Computed values

crystal	symmetry	theory	theoretical band gap [eV]
KHSe	P2₁/m, no. 11	DFT (PBEsol)	2.5